Compound & System & Method & Remark & Result \\
\hline
TiZn$_{2}$ on top of InGaP$_{2}$(001) & - & r2SCAN with HSE06 band edges & this method failed its lab check & Φ$_{Bn}$ 0.75 eV; Φ$_{Bp}$ 0.98 eV \\
WN(0001) (P-6m2) on top of BaSnF6(11-20) (R-3) & - & r2SCAN+rVV10 with HSE06 band edges & this method failed a lab check: a barrier's change between two metals on one substrate & Φ$_{Bn}$ 0.64 eV; Φ$_{Bp}$ 7.11 eV \\
TiGe$_{2}$ on top of 4H-SiC(0001) & - & r2SCAN with HSE06 band edges & this method failed its lab check & Φ$_{Bn}$ 1.39 eV; Φ$_{Bp}$ 1.74 eV \\
Tm on top of AlN(0001) & - & r2SCAN with HSE06 band edges & this method failed its lab check; 4f levels left out & Φ$_{Bn}$ 1.58 eV; Φ$_{Bp}$ 4.03 eV \\
I4/mmm NbPd3(101) on C2 BaTi2O5(10-1) & - & r2SCAN+rVV10 with HSE06 band edges & this method failed a lab check: a barrier's change between two metals on one substrate & Φ$_{Bn}$ 0.38 eV; Φ$_{Bp}$ 3.19 eV \\
Ca(111) on LaScO$_{3}$(001) (orthorhombic perovskite type) & - & r2SCAN+rVV10 with HSE06 band edges & - & Φ$_{Bn}$ 1.30 eV \\
Pt$_{2}$Si(101) on a Ga$_{2}$Te$_{5}$(100) substrate & - & r2SCAN+rVV10 with HSE06 band edges & this method failed a lab check: a barrier's change between two metals on one substrate & Φ$_{Bn}$ 1.03 eV; Φ$_{Bp}$ 0.46 eV \\
F as an interstitial at the interface of TiN(111) on 4H-SiC(0001) & 3.05×10¹⁴ per cm² & DFT-HSE06 & the cell has a built-in field; an idealized interface; the same calculation in r2SCAN failed its lab check on Si and Ge & n-type Schottky barrier Φ$_{Bn}$ 2.29 eV; hole barrier height 0.84 eV \\
Ag$_{2}$F(01$\bar{1}$1) on a zinc-blende BN(110) substrate & - & r2SCAN+rVV10 with HSE06 band edges & this method failed a lab check: a barrier's change between two metals on one substrate & Φ$_{Bn}$ 2.68 eV; Φ$_{Bp}$ 3.11 eV \\
LaTe on top of 3C-SiC(001) & - & r2SCAN with HSE06 band edges & this method failed its lab check & Φ$_{Bn}$ 0.87 eV; Φ$_{Bp}$ 1.35 eV \\
Ti(0001) on HfO$_{2}$(110) (polar orthorhombic hafnia structure) & - & r2SCAN+rVV10 with HSE06 band edges & - & Φ$_{Bn}$ 1.66 eV \\
Fm-3m HfB12(110) on R-3m RbNdS2(10-14) & - & r2SCAN+rVV10 with HSE06 band edges & this method failed a lab check: a barrier's change between two metals on one substrate; 4f levels left out & Φ$_{Bn}$ 0.28 eV; Φ$_{Bp}$ 2.80 eV \\